First-principles data

4H-SiC in P6₃mc, No. 186, As_Si-S_C pair, lowest-energy configuration for each charge state | HSE06 (remark: the pair may not be bound; its two charges lie on unlike sites or axes; not checked against measurements) | (+3/+2) charge transition level above the VBM at -1.5% hydrostatic volume change 1.366 eV | (+3/+2) charge transition level above the VBM at +1.5% hydrostatic volume change 1.302 eV | defect level E(+3/+2) − Ev, (001) biaxial strain of -2% 1.267 eV | defect level E(+3/+2) − Ev, (001) biaxial strain of +2% 1.211 eV | CTL (+3/+2) from the valence band edge at -1% strain, [100] uniaxial loading, most favourable orientation 1.271 eV | CTL (+3/+2) from the valence band edge at +1% strain, [100] uniaxial loading, most favourable orientation 1.295 eV